Simulation summary

* M-phase (P21/c) Hf₀.₅Zr₀.₅O₂ (110) film with 8 layers of metal ions and vacuum on both sides, Hf/Zr alternating plane by plane, after adsorption of 2 H₂O per side per 38 Å² cell: LDA on r2SCAN+rVV10 geometries (remark: not checked against measurements; sensitive to the arrangement of H) absolute difference in E_vac between the top and bottom surfaces 0.00 eV
* isolated HfO₂(110) slab of 5 cation layers cleaved from the bulk polar orthorhombic Pmn21 phase, 4 adsorbed H₂O per face per 47 Å² surface unit cell, indices based on a 3.4 × 5.1 × 3.8 Å unit cell: r2SCAN+rVV10 (remark: not checked against measurements; sensitive to the arrangement of H) absolute difference in E_vac between the top and bottom surfaces 0.01 eV, change in ionization potential relative to the bare film (from the bulk VBM, averaged over both surfaces) -1.34 eV
* a free-standing (100) film of 6 cation layers cut from antipolar orthorhombic (Pbca) ZrO2, indexed on a 10.1 × 5.3 × 5.1 Å cell, with 2 H2O taken up on each face per 27 Å² cell: r2SCAN+rVV10 (remark: not checked against measurements; sensitive to the arrangement of H) absolute difference in E_vac between the top and bottom surfaces 0.00 eV, change in ionization potential relative to the bare film (from the bulk VBM, averaged over both surfaces) -0.45 eV
* freestanding (101̄0)-oriented α-Al₂O₃ (corundum structure, R3̄c) film 12 cation layers thick, 9 adsorbed H₂O per face per 62 Å² surface unit cell, indices based on a 4.8 × 4.8 × 13.0 Å unit cell: r2SCAN on r2SCAN+rVV10 geometries (remark: not checked against measurements; some molecules are loosely bound and turn easily; sensitive to the arrangement of H) absolute difference in E_vac between the top and bottom surfaces 0.01 eV
* isolated slab of 6 cation layers cleaved from bulk rutile TiO₂ (P42/mnm) along the (101) plane, (2×1) surface cell of 50 Å², 7 H₂O adsorbed per side: LDA on r2SCAN+rVV10 geometries (remark: not checked against measurements; some molecules are loosely bound and turn easily; sensitive to the arrangement of H) absolute difference in E_vac between the top and bottom surfaces 0.11 eV
* freestanding ZnO thin film with (101̄0) orientation and 6 cation layers derived from the wurtzite structure (P63mc), (2×1) surface cell of 34 Å², 1 NH₃ adsorbed per side: LDA on r2SCAN+rVV10 geometries (remark: not checked against measurements; sensitive to the arrangement of H) absolute difference in E_vac between the top and bottom surfaces 0.02 eV
* freestanding GaN thin film with (101̄0) orientation and 6 cation layers derived from the wurtzite structure (P63mc), (2×1) surface cell of 33 Å², 1 NH₃ adsorbed per side: PBEsol on r2SCAN+rVV10 geometries (remark: not checked against measurements; sensitive to the arrangement of H) absolute difference in E_vac between the top and bottom surfaces 0.00 eV
* free-standing β-Ga₂O₃ (010) slab (C2/m phase) with 10 cation layers, 2 adsorbed NH₃ per face per 69 Å² surface unit cell, indices based on a 12.2 × 3.0 × 5.8 Å unit cell: r2SCAN on r2SCAN+rVV10 geometries (remark: not checked against measurements; sensitive to the arrangement of H) absolute difference in E_vac between the top and bottom surfaces 0.00 eV
* isolated slab of 4 cation layers cleaved from bulk rutile GeO₂ (P42/mnm) along the (110) plane, (2×1) surface cell of 36 Å², 1 H₂O adsorbed per side: PBEsol on r2SCAN+rVV10 geometries (remark: not checked against measurements; sensitive to the arrangement of H) absolute difference in E_vac between the top and bottom surfaces 0.00 eV